Calculated properties

HSE06 run on IGZO in P2/m, monoclinic, S on the O site, with its cations ordered, on the O site with 1 Ga + 3 In neighbours at a mean 2.15 Å, net spin 1 μB at charge +5 and 0 μB at charge +4, in a metastable form at charge +4 (remark: it has rearranged away from the named sites; one charge is never the lowest (negative U); an unsure charge correction) finished: mass-weighted displacement ΔQ between the charge states (+5/+4) = 2.96 amu^½ Å, largest displacement of an atom between the charge states (+5/+4) = 0.36 Å
DD-r2SCAN run on gallium(III) nitride, F interstitial, net spin 1 μB at charge 0 and 0 μB at charge -1 (remark: one charge is never the lowest (negative U)) finished: mass-weighted displacement ΔQ between the charge states (0/-1) = 5.69 amu^½ Å, largest displacement of an atom between the charge states (0/-1) = 0.55 Å
r2SCAN run on aluminum nitride, vacant Al site, net spin 2 μB at charge +1 and 3 μB at charge 0 (remark: may be a broken-symmetry spin state) finished: mass-weighted displacement ΔQ between the charge states (+1/0) = 0.79 amu^½ Å, largest displacement of an atom between the charge states (+1/0) = 0.05 Å
r2SCAN run on monoclinic HfO2 in P21/c, Ba on Hf's site, net spin 1 μB at charge +1 and 0 μB at charge 0 finished: mass-weighted displacement ΔQ between the charge states (+1/0) = 2.70 amu^½ Å, largest displacement of an atom between the charge states (+1/0) = 0.25 Å
HSE06 run on 4H-silicon carbide, F on the C site, on the hexagonal site of C, net spin 1 μB at charge 0 and 0 μB at charge -1, in a metastable form at charge 0 finished: mass-weighted displacement ΔQ between the charge states (0/-1) = 1.10 amu^½ Å, largest displacement of an atom between the charge states (0/-1) = 0.15 Å
HSE06 run on alpha-aluminium oxide, Ir on the Al site, net spin 2 μB at charge +2 and 1 μB at charge +1 finished: mass-weighted displacement ΔQ between the charge states (+2/+1) = 1.01 amu^½ Å, largest displacement of an atom between the charge states (+2/+1) = 0.11 Å
HSE06 run on V_O near the a-HfO2/a-InGaZn4O7 interface, 5.1 Å into the amorphous InGaZn4O7 from interface 2, at a site bonded to 2 Ga + 2 Zn (remark: one site in one model; one charge is only metastable; the glass itself may hold the carrier; the defect moves or rebonds away from this site; a lower structure may be missing; this method missed its lab check; includes rebonding) finished: mass-weighted displacement ΔQ between the charge states (+2/0) = 17.4 amu^½ Å
HSE06 run on β-silicon nitride, Sn on the Si site, net spin 1 μB at charge -1 and 0 μB at charge -2 (remark: one charge is never the lowest (negative U); it has rearranged away from the named sites) finished: mass-weighted displacement ΔQ between the charge states (-1/-2) = 15.71 amu^½ Å, largest displacement of an atom between the charge states (-1/-2) = 1.39 Å